Calculated properties

formula & space group & case & functional & remark & surface energy γ [J/m2] \\
\hline
Mg3La2Co2 & C2/m & (100) surface, 9.9 Å film & r2SCAN meta-GGA & - & 0.72 \\
Sc$_{2}$CoGa (110) surface & Fm$\bar{3}$m & 9.0 Å thick film & HSE06 hybrid DFT & not the ground state; doubtful: it includes the strain energy of another functional's geometry & 1.80 \\